Simulation summary

Q: What does r²SCAN with HSE06 band edges give for a Mg_Al center in aluminium orthovanadate (AlVO₄) [C2/m] (at the defect's most favorable μ limit)?
A: The formation energy ΔEf with the Fermi level at the center of the bandgap is 1.52 eV.

Q: What does r²SCAN+rVV10 with HSE06 band edges give for a Cl_O center in Li₂HPO₃·H₂O [P2₁/c] (position 4e, fractional coordinates 0.26, 0.14, 0.25, with the crystal's decomposition phases as atomic reservoirs)?
A: The formation energy ΔEf with the Fermi level at the center of the bandgap is 0.59 eV.